| crystal | symmetry | system | functional | computed lowest direct bandgap [eV] |
|---|---|---|---|---|
| RbLiAg2Te2 | P-3m1 | - | WC | 0.623 |
| Mg1 Pb2 Sn2 Te5 | Imm2 | - | r2SCAN | 0.783 |
| Al6 As1 P3 Sb2 | P3m1 | uniaxial strain ε = -0.5% along [0001] | mBEEF | 0.661 |
| lithium niobite (LiNbO2) | - | uniaxial strain ε = -3% along [11-20] | r2SCANh | 2.193 |